surface reaction Si$_{2}$H$_{6}$(ads) → 2 SiH$_{3}$(ads) on Si-terminated Mo$_{3}$Si(110) with 3.7 N(CH$_{3}$)$_{2}$ per nm² coadsorbed, 1.35 nm² cell; rev-vdW-DF2 (remark: this method missed its lab check on clean surfaces' barriers; the layer rearranges into a higher form than its reference, and a lower one may exist; an adsorbate has partly split; an adsorbed state may be short-lived; the search may have missed a lower arrangement of the layer); activation barrier relative to the adsorbed reactant 0.26 eV
O interstitial in amorphous Ga-Zn-O (Ga:Zn = 1:5), at a site where it rests at charge 0 as a peroxide ion, with O bonded to Ga at 1.93 Å, Zn at 2.03 Å, Zn at 2.18 Å, and O bonded to Zn at 2.07 Å, Ga at 2.25 Å, Fermi level at the conduction band minimum, against ½O2; HSE06 (relaxed in HSE06) (remark: a learned potential made the glass; not checked against measurements, and a related check on crystals missed; one site in one model; includes a lasting rearrangement of the glass); E$_{form}$, charge state -1 -0.08 eV; E$_{form}$, charge state -2 -1.48 eV
single Pt atom adsorbed at the B step edge (triangular microfacet) of Rh(111); transition-state theory on PBEsol (remark: the same calculation in r2SCAN+rVV10 missed its lab check on barriers); hop-over (roll-over) step-descent rate per path at 25 °C 510 s⁻¹; hop-over (roll-over) step-descent rate per path at 100 °C 40000 s⁻¹; hop-over (roll-over) step-descent rate per path at 250 °C 5.7e+06 s⁻¹; hop-over (roll-over) step-descent rate per path at 400 °C 9e+07 s⁻¹
h-BN [P63/mmc], Be on B's site next to Be on B's site, at the measured lattice, charge 0, spin 1, about C1 symmetry, nucleus: Be with 3 N at 1.55 to 1.59 Å, part of the defect, 1.59 Å from the atom with the most spin; PBEsol on HSE06 geometries; isotropic part of the beryllium-9 hyperfine coupling tensor 1.95 MHz; axial hyperfine constant (A∥ − a$_{iso}$)/2 of the ⁹Be nucleus -0.77 MHz; C$_{Q}$(⁹Be) 2.31 MHz; spin density integrated over the atom's Voronoi cell 0.020 electrons
a-In-Zn-O (cation ratio In:Zn = 2:1), O atom (bonded to 3 In; to 2 In and 1 Zn without the defect; 1.90 Å from the defect) at an O vacancy (charge +2; the missing O was bonded to 3 In; nearest metals In at 2.0 Å, In at 2.0 Å, In at 2.2 Å, In at 3.4 Å and In at 3.4 Å); LAK on r2SCAN geometries (remark: such values missed their lab check; a learned potential made the glass); NQCC C_Q for ¹⁷O 5.46 MHz
F interstitial near the amorphous HfO$_{2}$/amorphous InGaZn$_{4}$O$_{7}$ interface, 6.1 Å into the amorphous InGaZn4O7 from interface 1, bonded to 1 In + 1 Zn at charge -1, Fermi level at the VBM of amorphous InGaZn4O7, against F2 molecules; HSE06 (remark: one site in one model; not checked against measurements); E$_{form}$(q = -1) -0.14 eV
metal-ferroelectric-metal stack of (001)-oriented P4mm PbTiO$_{3}$ and Au(001) electrodes at zero bias, 16 cation planes thick, ending in TiO2 below and PbO above, fcc Au strained to fit the film, abrupt single-domain model, polarized toward the top interface, planes counted from the interface that the polarization points away from; r2SCAN+rVV10 (remark: not checked against measurements; the electrode is strained by up to 5.7%); average Bader charge of the cations in cation plane 13 2.31 e; average Bader charge of the cations in cation plane 14 1.43 e; average Bader charge of the cations in cation plane 15 2.30 e; average Bader charge of the cations in cation plane 16 1.21 e
Au [Fm$\bar{3}$m], Cd in solid solution; r2SCAN (remark: this method missed its lab check on differences between solutes); equilibrium activation energy for diffusion by the vacancy mechanism, relative to its most stable site 0.87 eV
N_O defect in melt-quenched amorphous InGaZnO$_{4}$ (quench rate: 270 K/ps), at an O site originally bonded to Ga at 1.87 Å, Ga at 1.92 Å, In at 2.18 Å, Zn at 2.22 Å, Fermi level at the conduction band minimum, against ½N2 and ½O2; HSE06 (remark: a learned potential made the glass; not checked against measurements, and a related check on crystals missed; one site in one model; may include the glass's own relaxation); E$_{form}$, charge state +1 5.04 eV
polar orthorhombic (Pca21) HfO2 with Sr on 6.25% of the cation sites and compensating vacancies on 3.12% of the O sites, (111) film at +2% biaxial strain, one quasi-random Hf30Sr2O62 cell, uniform polarization reversal with the polar and spacer layers swapping roles; r2SCAN+rVV10 (remark: the polar phase is strongly distorted); average relative displacement of anions and cations on polarization reversal 0.360 Å; Z* of an anion averaged over its travel -1.96 e
a-In-Zn-O (cation ratio In:Zn = 1:1), 12 O atoms (those within 4 Å of the defect) at an O vacancy (charge +2; the missing O was bonded to 2 In and 2 Zn; nearest metals In at 2.2 Å, Zn at 2.3 Å, Zn at 2.5 Å, In at 2.7 Å and Zn at 2.9 Å); r2SCAN (remark: not checked against measurements; a learned potential made the glass; includes a lasting rearrangement of the glass; without the cell's charged background, about 0.2 eV higher per unit of positive charge); initial-state contribution to the mean oxygen 1s binding-energy shift from the same atoms in the absence of the defect 0.10 eV
AlH(CH$_{3}$)$_{2}$/Al-terminated RuAl(100) with an F precoverage of 13.0 nm⁻², 1.07 nm² cell; optB88-vdW//rev-vdW-DF2 (remark: the same calculation in rev-vdW-DF2 missed its lab check on clean surfaces; the surface itself rearranges; it binds differently on the clean surface); adsorption energy penalty vs. the clean surface (positive = weaker binding) 0.17 eV
ZnTe (F-43m) with 6.25% of the Zn atoms replaced by In (1.1×10²¹ cm⁻³), periodic array of neutral dopants, at the undoped r2SCAN+rVV10 lattice, no spin-orbit coupling; r2SCAN (remark: not checked against measurements; its carriers are neither clearly free nor bound); energy shift of the top of the valence band on doping, with the cores of the host atoms lined up 0.004 eV; Bloch character retained by the valence band edge 98 %; In share of the VB edge 0.7 %; minority-minus-majority spin splitting of the valence band maximum (VBM) 0.020 eV
MoSi$_{2}$ [I4/mmm], $\mathrm{v_{Mo}}$; RPBE (remark: the same calculation in r2SCAN missed its lab check on diffusion in compounds; uses lower magnetic states in which it wasn't relaxed; may not be converged with the cell's size); E$_{f}$,eff (300 °C, stoichiometric composition) 2.11 eV
a-In-Zn-O (cation ratio In:Zn = 1:2), Zn atom (bonded to 4 O; 3.96 Å from the defect) at an O vacancy (charge 0; the missing O was bonded to 2 In and 1 Zn; nearest metals Zn at 1.6 Å, In at 1.7 Å, In at 1.8 Å, In at 3.3 Å and Zn at 3.6 Å); HSE06 on r2SCAN geometries (remark: such values missed their lab check; a learned potential made the glass); QCC C_Q for Zn-67 33.7 MHz
a-Ga-Zn-O (cation ratio Ga:Zn = 1:1), O atom (bonded to 1 Ga and 3 Zn; 2.52 Å from the defect) at an O vacancy holding one H (charge +1; as H on metal; the missing O was bonded to 2 Ga and 2 Zn; nearest metals Ga at 1.8 Å, Ga at 2.1 Å, Zn at 2.4 Å, Zn at 2.4 Å and Zn at 3.5 Å); HSE06 on r2SCAN geometries (remark: such values missed their lab check; a learned potential made the glass); NQCC C_Q for ¹⁷O -3.67 MHz
ZnSe, $\mathrm{Li_{Zn}}$–$\mathrm{Li_{Zn}}$, charge 0, Cs symmetry, local vibrational mode: the 2nd highest of 4; r2SCAN; mode frequency (harmonic) 426 cm^-1; harmonic frequency calculated in the 64-atom host supercell with one k-point 422 cm^-1; harmonic frequency with both of the defect's Li atoms as ⁶Li instead of ⁷Li 458 cm^-1
amorphous SiO2 with 4.1 OH per nm², band of the bend of OH bonded to Si (mixed with the motion of the slab's own bonds; Si-O stretch of OH bonded to Si; the 2nd highest in wavenumber of 3 such; one mode per cell) at the reacting site before the step O-H* + SiMe3(NEt2) → O-SiMe2(NEt2)* + CH4, 1.5 nm² cell; PBEsol (remark: such values missed their lab check in r2SCAN+rVV10; one small patch, and a learned potential made the glass; less sure, as it couples to atoms that were held); harmonic normal-mode frequency 853 cm^-1
MoP [P$\bar{6}$m2], one O atom captured by the P monovacancy, O next to 3 Mo; r2SCAN; shortest oxygen-molybdenum distance 2.08 Å; off-center displacement of O from the vacancy at the nearest ideal P site 0.56 Å
Ge, $\mathrm{v_{Ge}}$–$\mathrm{Sb_{Ge}}$, at the measured lattice, charge -1, spin 1, about C3v symmetry, nucleus: Sb with 3 Ge at 2.66 Å, part of the defect, 3.36 Å from the atom with the most spin; PBEsol on HSE06 geometries (remark: the ground state is unsure; probably depends on the cell's size; the isotropic part lacks core polarization; in a test radical the isotropic part was over 25% off the all-electron value); A$_{iso}$(¹²¹Sb) -21.5 MHz; anisotropic HFCC A$_{dip}$(¹²¹Sb) (with A∥ = A$_{iso}$ + 2A_dip) 0.18 MHz
HCOOH* → CHOH* + O* on Ru(10$\bar{1}$5) at a DMPD precoverage of 1.2 nm⁻², 1.69 nm² cell, dmpd: 2,4-dimethylpentadienyl; rev-vdW-DF2 (remark: not checked against measurements); surface reaction energy ΔE, each adsorbate in its own cell -0.73 eV
monoclinic HfO$_{2}$, $\mathrm{Mg_{i}}$, charge +2; r2SCAN; nearest-neighbor Mg–O distance 1.89 Å; spring constant for stretching between magnesium and the closest oxygen atom 9.6 eV/Å²; Mg–O distance to the 2nd nearest O atom 1.92 Å; radial Mg–O force constant k$_{r}$ (2nd closest neighbouring O atom) 8.3 eV/Å²; Mg–O distance (3rd nearest O atom) 1.99 Å; Mg–O stretching force constant for the 3rd nearest O atom 4.7 eV/Å²
reaction TiCpCl3* + Si* → TiCpCl2* + SiCl* on Si/Ti-terminated C54-TiSi2(131) (axes a < b < c); r2SCAN+rVV10//rev-vdW-DF2 (remark: the same calculation in rev-vdW-DF2 missed its lab check; the barrier may be too low, as DFT didn't follow the whole path); activation energy relative to the separately adsorbed reactants 0.69 eV
the gas-phase insertion MoH2(EtCp)2 + SiH2 → MoH(EtCp)2(SiH3); r2SCAN-D4//ωB97X-D3(BJ) (remark: the same calculation in ωB97M-V missed its lab check on activation energies); enthalpy of the singlet transition state for step 1 of 2 relative to the separated reactants at 298 K -120.0 kJ mol⁻¹